Compound	Symmetry	Case	Theory	Result
CoAuAl3	P3m1	-	PET-OMat-S (machine-learned potential)	cell volume per atom 15 Å^3/atom
monoclinic ordered GeS0.5Se0.5	P2_1/m, no. 11	2D sheet, 4 layers	r2SCAN	CBM depth below vacuum 3.6 eV
hexagonal Ti4InC2Sb	P-6m2, no. 187	(11-20) surface plane, 6.4 Å film	PBE	mean distance to the closest neighbouring atom 2.254 Å; film thickness t from the outermost nuclear positions 5.701 Å; minimum interatomic distance 1.999 Å
tetragonal ordered W0.5Mo0.5	P4/mmm, no. 123	-	WC	electronic density of states near the Fermi level (within about 0.2 eV) 0.542 states/eV per atom
monoclinic BiTaSe4	P2/m, no. 10	-	PBE+D3(BJ)	electronic density of states near the Fermi level (within about 0.2 eV) 0.171 states/eV per atom
monoclinic MoSeTe	Pm, no. 6	antimony dopant on a tellurium site (Sb(Te)) (site 3 of 4), 12.5% Sb	r²SCAN+D3(BJ)	unit-cell edge length a 6.144 Å; cell length b 3.349 Å; unit cell dimension c 13.54 Å; mean dopant–neighbour distance over the 3 closest atoms 2.748 Å; lattice volume change on a per-atom basis -0.520 %
trigonal Na2PdC2	P-3m1, no. 164	(11-20) surface plane, 8.9 Å film	PBEsol	surface energy γ 0.4 J/m^2
monoclinic ordered Hf1.5Zr1.5N2O3	Cm, no. 8	neutral zirconium monovacancy (V(Zr)) (site 3 of 3), 32-atom cell	r2SCAN	average outward relaxation of the first-neighbor shell around the defect 0.133 Å; displacement d_max of the most displaced host atom 0.235 Å